Computed values

amorphous Ga-Zn-O with Ga:Zn = 1:1, O atom (bonded to 2 Ga and 1 Zn at 1.85 to 2.00 Å), defect-free, quenched sample 8 | r2SCAN (remark: such values missed their lab check; a learned potential made the glass) | C_Q(¹⁷O) 5.33 MHz | electric field gradient asymmetry parameter 0.74